Computed values

r²SCAN+rVV10 run on VNiGa (I4mm), (110) surface, 15.1 Å film finished: surface energy = 2.2 J/m²
hybrid DFT (HSE06) run on Zr3WN6 (Cmc21), neutral N vacancy (site 3 of 4), 40-atom cell, from the pure elements (remark: doubtful: it includes the strain energy of another functional's geometry) finished: formation energy = 2.9 eV
DFT (LDA) run on Bi2Sb4S4Te5, Ge substituting for Bi (next to 2 S and 4 Te) in a sheet, 1 in 4 (remark: doubtful) finished: total spin moment ms of the cell = 0.026 Bohr magnetons, maximum local spin moment = 0.003 Bohr magnetons
DFT-PBEsol run on FeAl6 (Cmcm), Sn_{Fe}, Sn doping level: 25% finished: density of states within about 0.4 eV of the Fermi energy = 0.439 states/eV per atom